First-principles data

crystal & case & method & remark & log10 of the net rate per site in s⁻¹ at 150 °C, for this reaction in the absence of competing ones & log10 of the net rate per site in s⁻¹ at 250 °C, for this reaction in the absence of competing ones & log10 of the net rate per site in s⁻¹ at 350 °C, for this reaction in the absence of competing ones \\
\hline
bare (111) face of copper & reaction Ru(EtCp)2 → C14H17Ru* + H* (by C-H scission; Ru(EtCp)2 = bis(ethylcyclopentadienyl)ruthenium) at a full inhibitor layer of 2,2,6,6-tetramethyl-3,5-heptanedione (enol) (bound by Hthd → C11H19O2* + ½ H2; 1.3 per nm²), 10 Pa gas pressure, 1.48 nm² cell & transition-state theory on rev-vdW-DF2//r²SCAN+rVV10 & not checked against measurements; assumes that the H is carried off; the inhibitors move aside, over an unknown barrier; with estimated vibrations & -10.5 & -8.6 & -7.3 \\
bare TiN(100) & reaction Mo(MeCp)(CO)2(NO) → O* + C8H7MoNO2* (Mo(MeCp)(CO)2(NO) = dicarbonyl(methylcyclopentadienyl)(nitrosyl)molybdenum) at a full inhibitor layer of bis(dimethylamino)dimethylsilane (bound by SiMe2(NMe2)2 → SiC4H12N* + C2H6N*; 1.1 per nm²), 1.78 nm² cell, gas at 10 Pa & transition-state theory on optB88-vdW//r²SCAN+rVV10 & not checked against measurements; from a constrained structure, not a true saddle; its electronic state is in doubt; the rate leaves out the wait in a deeper state, so may be far too fast; the top may be a constrained point on the way into the layer; with estimated vibrations & -0.4 & -0.7 & -1.0 \\